Calculations on the (001) surface of CaIrGa4 (space group Pmma) (6.9 Å film) with DFT (r2SCAN) yield a work function Φ of 3.4 eV.
With DFT (PBEsol), we obtain for Bi₂ZrHf₃P₂(112̄0) (space group #156) (3.8 Å film) a work function Φ of 4.5 eV.
With MS-PBEl, we obtain for the (010) surface of YB2C (space group Pbam) (6.8 Å film) a work function Φ of 3.1 eV.
With TM, we obtain for Sn₃Ru₂Ti₃(101̄0) (space group #189) (6.3 Å film) a work function Φ of 4.3 eV.
Calculations on Ni₃Rh(111) (space group #221) (6.2 Å film) with DFT (PBEsol) yield a work function Φ of 5.2 eV.
Calculations on PtPdCaGe₂(100) (space group #129) (6.5 Å film) with hybrid DFT (HSE06) yield a work function Φ of 4.1 eV.
Calculations on AgPd₃(111) (space group #221) (4.5 Å film) with vdW-DF-cx yield a work function Φ of 5.2 eV.
With DFT (r2SCAN), we obtain for Mo₃Ta₄(112̄0) (space group #160) (6.8 Å film) a work function Φ of 4.7 eV.
With hybrid DFT (HSE06), we obtain for the (110) surface of Ta5WMo4 (space group P4/mmm) (4.5 Å film) a work function Φ of 4.7 eV.
With DFT (r2SCAN), we obtain for SnRu₂U₂(100) (space group #127) (11.2 Å film) a work function Φ of 3.2 eV.
Calculations on the (110) surface of AgZnTe2 (space group I-42d) (8.8 Å film) with DFT (r2SCAN) yield a work function Φ of 5.5 eV.
Calculations on MoV₈(100) (space group #139) (13.4 Å film) with DFT (r2SCAN) yield a work function Φ of 3.7 eV.